Within rev-vdW-DF2, SnSi2C2 in R3m is found to have a volume per atom of 15 A^3/atom.
Rb2Ag2ZrSe4 in C222 was studied in PBE0, where its theoretical bandgap energy equals 3.1 eV.